| Formula | Case | Theory | Remark | Transition level above valence band of amorphous Hf0.5Zr0.5O2 (+2/0) [eV] |
|---|---|---|---|---|
| V_O near the a-Hf0.5Zr0.5O2/a-SiO2 interface | z = 1.2 Å into amorphous Hf0.5Zr0.5O2, with z = 0 at interface 1 | TASK | one site in one model; a nearby site is lower; a lower state of another sort isn't counted; a lower structure may be missing; the same calculation in HSE06 missed its lab check | 3.61 |